First-principles data

| Crystal | Space group | System | Theory | Remark | Result |
|---|---|---|---|---|---|
| WMo5 | P4/mmm | - | r²SCAN | doubtful | density of states within about 0.2 eV of the Fermi level 0.485 states/eV per atom |
| cubic WAl2 | Fm-3m | - | PW91 | - | density of states within about 0.2 eV of the Fermi level 1.154 states/eV per atom; mean Fermi velocity 3.768 10⁵ m/s |
| trigonal Ga2Pb | P-3m1 | - | LDA | - | density of states within about 0.2 eV of the Fermi level 0.379 states/eV per atom; mean Fermi velocity 13.42 10⁵ m/s |
| orthorhombic Hf2TaTiN4 | Cmmm | - | LDA | - | density of states within about 0.2 eV of the Fermi level 0.392 states/eV per atom |
| CoPt2NiAl4 | Pm | - | GGA-PBEsol | - | density of states within about 0.2 eV of the Fermi level 0.295 states/eV per atom |
| GeC | Imm2 | - | r²SCAN+D3(BJ) | - | density of states within about 0.2 eV of the Fermi level 0.051 states/eV per atom |
| tetragonal VAuZn2 | P4/mmm | - | r²SCAN+rVV10 | - | density of states within about 0.2 eV of the Fermi level 0.534 states/eV per atom; mean Fermi velocity 4.273 10⁵ m/s |
| trigonal TaMoSTe3 | P3m1 | -2.4% [1-100] uniaxial strain | rev-vdW-DF2 | - | density of states within about 0.2 eV of the Fermi level 0.612 states/eV per atom; energy relative to the unstrained cell 5.592 meV/atom; uniaxial stress, positive in tension -2.988 GPa |
| tetragonal HfTa2Nb2N5 | I4mm | -1.6% (001) biaxial strain | revTPSS | doubtful | density of states within about 0.2 eV of the Fermi level 0.323 states/eV per atom |
| WMoTe2S2 | - | sheet, +2.4% biaxial strain in its plane | GGA-PBE | - | density of states within about 0.2 eV of the Fermi level 0.341 states/eV per atom; energy relative to the unstrained cell 14.53 meV/atom; mean in-plane stress, positive in tension 2.739 N/m |
| RuCoSi4 | R-3m | at 7.5 GPa | GGA-PBE | - | density of states within about 0.2 eV of the Fermi level 0.339 states/eV per atom |
| Hg2AsBr | P3m1 | on the lattice of Cd2AsBr | RPBE+D3 | - | density of states within about 0.2 eV of the Fermi level 0.141 states/eV per atom |
| cubic SnN | Fm-3m | - | r²SCAN | - | density of states within about 0.2 eV of the Fermi level 0.420 states/eV per atom; mean Fermi velocity 8.404 10⁵ m/s; shear modulus (Hill average) 53.57 GPa; Young's modulus (Hill average) 143.4 GPa; elastic constant C11 206.4 GPa; elastic constant C12 119.2 GPa |
| tetragonal ordered Hf0.5Ti0.5N | P4/mmm | -1% (100) biaxial strain | GGA-PBEsol | - | density of states within about 0.2 eV of the Fermi level 0.383 states/eV per atom; mean Fermi velocity 7.806 10⁵ m/s; energy relative to the unstrained cell 4.069 meV/atom; mean in-plane stress, positive in tension -6.245 GPa |
| tetragonal MnFeNi6 | P4/mmm | +3.6% [001] uniaxial strain | GGA-PBEsol | - | density of states within about 0.2 eV of the Fermi level 0.743 states/eV per atom; spin polarisation near the Fermi level -44.12 %; largest spin moment on one atom 3.234 μB |
| hexagonal Li6CS | P-6m2 | -1.5% (0001) biaxial strain | GGA-PBEsol | - | density of states within about 0.2 eV of the Fermi level 0.115 states/eV per atom; energy relative to the unstrained cell 2.391 meV/atom; mean in-plane stress, positive in tension -1.976 GPa |
| rhombohedral aluminum phosphide | R-3m | - | SCAN | - | density of states within about 0.2 eV of the Fermi level 0.414 states/eV per atom; mean Fermi velocity 14.63 10⁵ m/s |
| TaW6Mo | P2/m | -2% biaxial strain in the (001) plane | GGA-PBEsol | - | density of states within about 0.2 eV of the Fermi level 0.412 states/eV per atom; energy relative to the unstrained cell 20.60 meV/atom; mean in-plane stress, positive in tension -10.90 GPa |
| hexagonal HfAl | P-6m2 | -2% [1-100] uniaxial strain | GGA-PBE | - | density of states within about 0.2 eV of the Fermi level 1.074 states/eV per atom; mean Fermi velocity 3.789 10⁵ m/s; energy relative to the unstrained cell 1.209 meV/atom; uniaxial stress, positive in tension -0.970 GPa |
| tetragonal Pb2NbSnO6 | P4/mmm | - | GGA-PBE | - | density of states within about 0.2 eV of the Fermi level 0.281 states/eV per atom |
| PdCoOS | R3m | - | GGA-PBE | doubtful | density of states within about 0.2 eV of the Fermi level 0.373 states/eV per atom |
| tetragonal SrCoPO2 | P4/mmm | - | revPBE | - | density of states within about 0.2 eV of the Fermi level 0.776 states/eV per atom; spin polarisation near the Fermi level -36.95 %; largest spin moment on one atom 1.027 μB |
| trigonal GaAlNSb | P3m1 | - | GGA-PBE | - | density of states within about 0.2 eV of the Fermi level 0.335 states/eV per atom |
| monoclinic ordered PtSe0.5Te1.5 | Pm | - | RPBE | - | density of states within about 0.2 eV of the Fermi level 0.347 states/eV per atom |
| Ca2Pd3Ge | R-3m | - | GGA-PBEsol | - | density of states within about 0.2 eV of the Fermi level 0.299 states/eV per atom |
| Ru2Ni | C2/m | - | GGA-PBE | - | density of states within about 0.2 eV of the Fermi level 1.184 states/eV per atom |
| tetragonal ordered Ba0.5Sr0.5NbO3 | P4/mmm | - | GGA-PBE | - | density of states within about 0.2 eV of the Fermi level 0.256 states/eV per atom; shear modulus (Hill average) 82.69 GPa; Young's modulus (Hill average) 213.8 GPa; elastic constant C11 276.7 GPa; elastic constant C12 138.6 GPa; elastic constant C13 99.01 GPa |
| Be4TiV | F-43m | +2.4% biaxial strain in the (110) plane | GGA-PBEsol | - | density of states within about 0.2 eV of the Fermi level 0.728 states/eV per atom; spin polarisation near the Fermi level -45.40 %; largest spin moment on one atom 1.382 μB; mean in-plane stress, positive in tension 7.054 GPa |
| cubic WFe2Al | Fm-3m | - | r²SCAN | not the ground state | density of states within about 0.2 eV of the Fermi level 0.693 states/eV per atom; mean Fermi velocity 1.979 10⁵ m/s; spin polarisation near the Fermi level 93.38 %; largest spin moment on one atom 0.677 μB |
| TaMo | Cmmm | - | r²SCAN | - | density of states within about 0.2 eV of the Fermi level 0.710 states/eV per atom; mean Fermi velocity 6.620 10⁵ m/s |
| SrBiNO2 | I4/mcm | at 7.5 GPa | GGA-PBEsol | doubtful | density of states within about 0.2 eV of the Fermi level 0.296 states/eV per atom |
| orthorhombic CuGe3Te4 | Cmmm | +1.6% [001] uniaxial strain | GGA-PBE | - | density of states within about 0.2 eV of the Fermi level 0.443 states/eV per atom; energy relative to the unstrained cell 1.305 meV/atom; uniaxial stress, positive in tension 1.099 GPa |